TiNbWAl (P4mm, tetragonal) by PET-OMat-S (machine-learned potential) => volume 16.7 Å³/atom
CO2 (C2, monoclinic) by r2SCAN meta-GGA => density 2.653 g/cm³, mean distance to the nearest neighbour 1.385 Å, lattice constant a 6.043 Å, lattice constant b 9.994 Å, lattice constant c 4.001 Å, β of the conventional cell 114.2 °; vs measured: CO2 (solid, Pa-3): density 1.563 g/cm³ (dry ice)